Task: estimate the LDA result for BaPbAl4S8 (P422) (remark: doubtful: it includes the strain energy of another functional's geometry).
Answer: mixing energy relative to BaAl<sub>2</sub>S<sub>4</sub> and PbAl<sub>2</sub>S<sub>4</sub> in the P4/nbm structure 4.645 meV per atom